r²SCAN gives the (110) face of NiCuZnAl (P4mm, tetragonal) (t_film = 8.2 Å) a surface energy of 1.5 J/m².
r²SCAN gives the (11-20) face of BaAuGe (P-6m2, hexagonal) (t_film = 11.1 Å) a surface energy of 0.7 J/m².
HSE gives the (100) face of Mg2CdZn2Se5 (I-4m2, tetragonal) (t_film = 6.2 Å) a surface energy of 0.4 J/m².
PET-OMat-S (machine-learned potential) gives the (10-10) face of Y4Ag2ZnAl (R-3m, rhombohedral) (t_film = 5.8 Å) a surface energy of 1.0 J/m².
r²SCAN predicts that the (100) face of MgGa2GeN4 (I-42m, tetragonal) (t_film = 4.6 Å) has a surface energy of 3.2 J/m².
GGA-PBEsol predicts that the (11-20) surface of RbZnP (P63/mmc) (6.1 Å film) has a surface energy of 0.5 J/m².
r²SCAN predicts that the (010) surface of In2AlSb3 (Cm) (5.8 Å film) (remark: doubtful: it includes the strain energy of another functional's geometry) has a surface energy of 0.2 J/m².
SevenNet-0 (machine-learned potential) predicts that the (100) face of SrNbO3 (Pnma, orthorhombic) (t_film = 5.7 Å) has a surface energy of 0.8 J/m².
HSE gives the (10-10) surface of PdSn (P63/mmc) (14.1 Å film) (remark: doubtful: it includes the strain energy of another functional's geometry) a surface energy of 1.0 J/m².
GGA-PBEsol predicts that the (11-20) face of BaSrPt (P3m1, trigonal) (t_film = 4.4 Å) (remark: doubtful: this method may have relaxed the cell to another structure than the given one) has a surface energy of 0.6 J/m².
AM05 gives the (11-20) surface of InGa3PAs3 (R3m) (10.1 Å film) (remark: doubtful: it includes the strain energy of another functional's geometry) a surface energy of 0.6 J/m².
SevenNet-l3i5 (machine-learned potential) predicts that the (0001) face of Mg4NiCu2 (R-3m, rhombohedral) (t_film = 7.0 Å) has a surface energy of 0.7 J/m².
GGA-PBEsol gives the (110) face of CrNi5Zn4 (P4/mmm, tetragonal) (t_film = 3.6 Å) a surface energy of 2.1 J/m².
SevenNet-l3i5 (machine-learned potential) gives the (101) face of Hf5SnSb2 (I4/mcm, tetragonal) (t_film = 7.5 Å) a surface energy of 1.0 J/m².
MEAM (force field) predicts that the (100) face of MnNi5 (Cmmm, orthorhombic) (t_film = 3.5 Å) has a surface energy of 1.9 J/m².
GGA-PBEsol predicts that the (100) face of InAl2As3 (Pmn2_1, orthorhombic) (t_film = 6.2 Å) has a surface energy of 0.7 J/m².
mBEEF gives the (100) face of Mg2Si (dimagnesium silicide) (P4/nmm, tetragonal) (t_film = 6.2 Å) (remark: doubtful: it includes the strain energy of another functional's geometry) a surface energy of 0.9 J/m².
r²SCAN predicts that the (001) face of B19 WIr (t_film = 19.2 Å) has a surface energy of 2.6 J/m².
MACE-MPA-0 (machine-learned potential) predicts that the (110) surface of Ca3CuN2O (P4/mmm) (4.9 Å film) has a surface energy of 0.6 J/m².
PET-OMat-S (machine-learned potential) predicts that the (101) surface of Zr2Ni2Au (P4/mbm) (10.4 Å film) has a surface energy of 1.8 J/m².
r2SCAN+SOC predicts that the (100) face of SrIrGe3 (I4mm, tetragonal) (t_film = 13.3 Å) (remark: doubtful: it includes the strain energy of another functional's geometry) has a surface energy of 0.9 J/m².
GGA-PBEsol predicts that the (110) surface of ErAu4 (I4/m) (4.7 Å film) has a surface energy of 1.1 J/m².
HSE predicts that the (11-20) surface of NbCuSe2 (P63mc) (5.3 Å film) (remark: doubtful: it includes the strain energy of another functional's geometry) has a surface energy of 0.8 J/m².
r2SCAN+rVV10 gives the (10-11) surface of Ta7V6 (R-3m) (4.3 Å film) a surface energy of 3.2 J/m².
SevenNet-l3i5 (machine-learned potential) predicts that the (001) face of Sr2SiO4 (distrontium silicate) (Fddd, orthorhombic) (t_film = 6.4 Å) has a surface energy of 0.7 J/m².
r²SCAN predicts that the (11-20) face of BaZnOS (barium zinc oxysulfide) (P3m1, trigonal) (t_film = 8.0 Å) has a surface energy of 0.5 J/m².
DFT-LDA predicts that the (010) surface of Li3NbO4 (Pmn21) (11.2 Å film) (remark: doubtful: it includes the strain energy of another functional's geometry) has a surface energy of 0.6 J/m².
vdW-DF2 predicts that the (001) face of Sc6Ag5Sn (Immm, orthorhombic) (t_film = 21.7 Å) (remark: doubtful: it includes the strain energy of another functional's geometry) has a surface energy of 1.0 J/m².
HSE12s predicts that the (100) face of VNi3 (Pmmn, orthorhombic) (t_film = 6.1 Å) (remark: doubtful: it includes the strain energy of another functional's geometry) has a surface energy of 2.3 J/m².
EAM (force field) predicts that the (100) face of NiAl2 (C2/m, monoclinic) (t_film = 6.4 Å) has a surface energy of 1.3 J/m².
GGA-PBEsol gives the (100) surface of K3F2Br (Immm) (6.4 Å film) a surface energy of 0.3 J/m².
optB86b-vdW predicts that the (110) surface of TiW2Mn (F-43m) (8.6 Å film) (remark: doubtful: it includes the strain energy of another functional's geometry) has a surface energy of 3.2 J/m².